DFT results

Calculations on a neutral missing Pt atom (V_Pt) in Hf₂MoPt (P4/mmm) (supercell size: 32 atoms, reference: pure elements) with r2SCAN yield a formation energy of 3.2 eV.

With PBEsol, we obtain for a neutral H interstitial defect (Hᵢ) in Ca₂Ge₄NbPt₃ (P4̄m2) (supercell size: 30 atoms, reference: pure elements) a formation energy of 0.1 eV.

With PBEsol, we obtain for a neutral missing As atom (V_As) (site 2 of 2) in Al₂As₃Ga₂Sb (Cmm2) (supercell size: 32 atoms, reference: pure elements) a formation energy of 3.0 eV.

With MACE-MPA-0 (machine-learned potential), we obtain for a neutral missing Hf atom (V_Hf) (10-fold site) in FeHf₂Si₂ (C2/m) (supercell size: 30 atoms, reference: pure elements) a formation energy of 3.7 eV.

Calculations on a neutral missing Au atom (V_Au) in AuNi₂Pd₉ (P4/mmm) (supercell size: 48 atoms, reference: pure elements) with MACE-MPA-0 (machine-learned potential) yield a formation energy of 1.4 eV.

With r²SCAN+rVV10, we obtain for a neutral missing Sn atom (V_Sn) (site 1 of 2) in HgPb₂Sn₃Te₆ (P1̄) (supercell size: 36 atoms, reference: pure elements) (remark: doubtful: it includes the strain energy of another functional's geometry) a formation energy of 0.8 eV.

With SCAN, we obtain for a neutral O interstitial defect (Oᵢ) in CrHf₂In (P4/mmm) (supercell size: 32 atoms, reference: pure elements) (remark: doubtful: it includes the strain energy of another functional's geometry) a formation energy of -2.4 eV.

With r2SCAN, we obtain for a neutral Y vacancy in Y6In2NO (Fm-3m) (40-atom cell, from the pure elements) a formation energy of 1.3 eV.

Calculations on a neutral Ni antisite on the Al site (Ni_Al) in AlGa₃Ni₃Pd (R3) (supercell size: 32 atoms, reference: pure elements) with PET-OMat-S (machine-learned potential) yield a formation energy of 1.8 eV.

Calculations on a neutral Y antisite on the La site (Y_La) in lanthanum yttriate (P6̄m2) (supercell size: 45 atoms, reference: pure elements) with PBEsol yield a formation energy of -0.4 eV.

With r²SCAN+D3(BJ)-ATM, we obtain for a neutral missing Se atom (V_Se) in CsGaSe₂ (C2/c) (supercell size: 32 atoms, reference: pure elements) (remark: doubtful: it includes the strain energy of another functional's geometry) a formation energy of 2.5 eV.

Calculations on a neutral C interstitial defect (Cᵢ) in AuCu₂Pd₅ (I4/mmm) (supercell size: 32 atoms, reference: pure elements) with vdW-DF2 (remark: doubtful: it includes the strain energy of another functional's geometry) yield a formation energy of 2.8 eV.